Computed values

tetragonal InTi₂ZrC (P4/mmm, #123) was studied in r²SCAN, where its worst-axis resistivity scaling figure of merit ρ_0 × λ equals 22.3 ×10⁻¹⁶ Ω m² and its current spin polarisation P equals -47 %.
Within r²SCAN, orthorhombic Zn₇Ni₅Ca (Imm2, #44) is found to have a worst-axis resistivity scaling figure of merit ρ_0 × λ of 28.7 ×10⁻¹⁶ Ω m².
Within r²SCAN, orthorhombic GaLa₄C (Cmc2₁, #36) is found to have a worst-axis resistivity scaling figure of merit ρ_0 × λ of 42.7 ×10⁻¹⁶ Ω m² and a current spin polarisation P of 8 %.
orthorhombic BiSnGaSr₂ (Pmmn, #59) was studied in r²SCAN+rVV10, where its worst-axis resistivity scaling figure of merit ρ_0 × λ equals 234 ×10⁻¹⁶ Ω m².
Within r²SCAN, rhombohedral Pt₂Sr₃ (R3̄, #148) is found to have a worst-axis resistivity scaling figure of merit ρ_0 × λ of 50.6 ×10⁻¹⁶ Ω m².
Within r²SCAN, hexagonal Ga₉Ir₂Ca (P6/mmm, #191) is found to have a worst-axis resistivity scaling figure of merit ρ_0 × λ of 38.8 ×10⁻¹⁶ Ω m².
Within r²SCAN, Ni6CuGa3 (P21/m) is found to have a worst-axis resistivity scaling figure of merit ρ_0 × λ of 18.1 ×10⁻¹⁶ Ω m².
Within r²SCAN, tetragonal Pd₉Nb₂Hf (I4/mmm, #139) is found to have a worst-axis resistivity scaling figure of merit ρ_0 × λ of 42.0 ×10⁻¹⁶ Ω m².
Within r²SCAN, Sc3Ir4Sn (R-3m) is found to have a worst-axis resistivity scaling figure of merit ρ_0 × λ of 20.9 ×10⁻¹⁶ Ω m² and a current spin polarisation P of 92 %.
tetragonal Mn₅V₄Zr (P4/mmm, #123) was studied in r²SCAN, where its worst-axis resistivity scaling figure of merit ρ_0 × λ equals 73.4 ×10⁻¹⁶ Ω m² and its current spin polarisation P equals 40 %.
monoclinic Al₄Cu₂Mg₈Si₇ (Pm, #6) was studied in r²SCAN, where its worst-axis resistivity scaling figure of merit ρ_0 × λ equals 78.3 ×10⁻¹⁶ Ω m².
Within r²SCAN, tetragonal thulium nickel borocarbide (TmNi₂B₂C) (I4/mmm, #139) is found to have a worst-axis resistivity scaling figure of merit ρ_0 × λ of 10.4 ×10⁻¹⁶ Ω m².